First-principles data

Within HSE06 on r2SCAN geometries, an O atom (neighbours Zn at 2.00 Å (which has 4 O), In at 2.12 Å (6 O), In at 2.13 Å (3 O), In at 2.25 Å (6 O); 3.93 Å from the defect) at an O vacancy holding one H (charge 0; as H on metal; the missing O was bonded to 2 In and 1 Zn; nearest metals Zn at 1.9 Å, In at 2.1 Å, In at 2.9 Å, In at 3.2 Å and In at 3.4 Å) in amorphous In-Zn oxide (In:Zn = 1:1) (remark: a learned potential made the glass; it may ionize in a larger cell; this form is never the stable one in HSE06) is found to have a s-projected atomic spin population (PAW sphere) of 0.006 electrons and a p-electron spin moment of the atom within its PAW sphere of 0.043 electrons. Within r²SCAN, a Zn atom (neighbours O at 1.90, 1.91 and 1.94 Å; nearest metal In at 2.97 Å; 1.89 Å from the defect) at an O vacancy with one H 2.0 Å away (charge 0; as H on metal; the missing O was bonded to 2 In and 2 Zn; the metals nearest to the vacant site are Zn at 1.9 Å, In at 2.0 Å, In at 2.2 Å, Zn at 3.0 Å and Zn at 3.3 Å) in amorphous indium-zinc oxide (1:2 In:Zn) (remark: a learned potential made the glass; it may ionize in a larger cell; this form is never the stable one in HSE06) is found to have a s-projected atomic spin population (PAW sphere) of 0.014 electrons, a p-electron spin moment of the atom within its PAW sphere of 0.023 electrons and a l = 2 spin population in the atom's PAW augmentation sphere of 0.012 electrons. An In atom (neighbours O at 2.11, 2.14, 2.18 and 2.24 Å; H at 1.85 Å; nearest metal Zn at 2.82 Å; 1.85 Å from the defect) at an O vacancy holding one H (charge 0; as H on metal; the missing O was bonded to 2 In and 1 Ga; nearest metals In at 1.7 Å, In at 2.1 Å, Ga at 2.9 Å, Zn at 3.0 Å and Ga at 3.1 Å) in amorphous InGaZnO4 of low density (5.53 g/cm³) was studied in r²SCAN (remark: a learned potential made the glass; it may ionize in a larger cell; this form is never the stable one in HSE06), where its s-projected atomic spin population (PAW sphere) equals 0.000 electrons, its p-electron spin moment of the atom within its PAW sphere equals 0.019 electrons and its l = 2 spin population in the atom's PAW augmentation sphere equals 0.013 electrons. Within LAK on r2SCAN geometries, an In atom (neighbours O at 2.05, 2.07, 2.18 and 2.29 Å; nearest metal Zn at 3.18 Å; 2.23 Å from the defect) with the most spin in its sphere at an O vacancy with one H 3.4 Å away (charge 0; as H on metal; the missing O was bonded to 2 In and 2 Ga; the metals nearest to the vacant site are In at 2.2 Å, In at 2.3 Å, Zn at 2.4 Å, In at 2.7 Å and Ga at 3.2 Å) in amorphous oxide with a metal composition of In:Ga:Zn = 2:3:1 (remark: a learned potential made the glass; this form is never the stable one in HSE06) is found to have a s-projected atomic spin population (PAW sphere) of 0.087 electrons, a p-electron spin moment of the atom within its PAW sphere of 0.055 electrons and a l = 2 spin population in the atom's PAW augmentation sphere of 0.000 electrons. Within r²SCAN, an In atom (neighbours O at 2.07, 2.12, 2.17, 2.20, 2.45 and 2.48 Å; nearest metal Ga at 3.09 Å; 4.79 Å from the defect) at an O vacancy holding one H (charge 0; as H on metal; the missing O was bonded to 2 In and 2 Zn; nearest metals In at 2.0 Å, Zn at 2.1 Å, In at 2.2 Å, Zn at 2.2 Å and Zn at 3.5 Å) in amorphous In-Ga-Zn oxide (In:Ga:Zn = 1:1:2) (remark: a learned potential made the glass; this form is never the stable one in HSE06) is found to have a s-projected atomic spin population (PAW sphere) of 0.002 electrons, a p-electron spin moment of the atom within its PAW sphere of 0.001 electrons and a l = 2 spin population in the atom's PAW augmentation sphere of 0.000 electrons. Within HSE06 on r2SCAN geometries, an O atom (neighbours Ga at 1.85 Å (which has 4 O), Ga at 1.87 Å (3 O), Zn at 2.15 Å (5 O); 3.6 Å from the defect) at an O vacancy holding one H (charge 0; as H on metal; the missing O was bonded to 2 Ga and 1 Zn; nearest metals Ga at 1.8 Å, Ga at 1.9 Å, Zn at 3.3 Å, Ga at 3.3 Å and Ga at 3.3 Å) in amorphous gallium-zinc oxide (2:1 Ga:Zn) (remark: a learned potential made the glass; the structure isn't a minimum in HSE06; it may ionize in a larger cell; this form is never the stable one in HSE06) is found to have a s-projected atomic spin population (PAW sphere) of 0.008 electrons and a p-electron spin moment of the atom within its PAW sphere of 0.063 electrons. Within r²SCAN, a Ga atom (neighbours O at 1.84, 1.84 and 1.87 Å; nearest metal Zn at 2.79 Å; 1.93 Å from the defect) with the most spin in its sphere at an O vacancy with one H 3.9 Å away (charge 0; as H on metal; the missing O was bonded to 2 Ga and 1 Zn; the metals nearest to the vacant site are Zn at 1.4 Å, Ga at 1.9 Å, Ga at 2.3 Å, Zn at 3.1 Å and Zn at 3.7 Å) in amorphous oxide with a metal composition of In:Ga:Zn = 1:3:2 (remark: a learned potential made the glass; this form is never the stable one in HSE06) is found to have a s-projected atomic spin population (PAW sphere) of 0.072 electrons, a p-electron spin moment of the atom within its PAW sphere of 0.107 electrons and a l = 2 spin population in the atom's PAW augmentation sphere of 0.008 electrons. Within r²SCAN, an H atom (neighbours Ga at 1.68 Å (which has 3 O), Zn at 1.75 Å (3 O); nearest O at 2.78 and 2.83 Å) at an O vacancy holding one H (charge 0; as H on metal; the missing O was bonded to 1 Ga and 2 Zn; nearest metals Ga at 1.9 Å, Zn at 2.0 Å, Zn at 2.3 Å, In at 2.8 Å and Zn at 3.5 Å) in amorphous oxide with a metal composition of In:Ga:Zn = 1:1:4 (remark: a learned potential made the glass; it may ionize in a larger cell; this form is never the stable one in HSE06) is found to have a s-projected atomic spin population (PAW sphere) of 0.013 electrons.